Q: What does r2SCAN meta-GGA give for MgRb2Br4 (space group I4/mmm)?
A: The bandgap (r2SCAN, SOC not included) is 4.61 eV.

Task: estimate the r2SCAN meta-GGA result for SbOF (space group P21/m).
Answer: bandgap (r2SCAN, SOC not included) 3.65 eV